[r2SCAN+rVV10] BaZnCl4 [Pnna, #52], temperature: 300 K: cutoff frequency for 50% of the phonon heat transport = 27 cm⁻¹, cutoff frequency for 90% of the phonon heat transport = 94 cm⁻¹
[r2SCAN] ZrNi2Al5 [I4/mmm, #139]: mean vibrational wavenumber of the Zr sublattice = 197 cm⁻¹, mean vibrational wavenumber of the Ni sublattice = 179 cm⁻¹, mean vibrational wavenumber of the Al sublattice = 281 cm⁻¹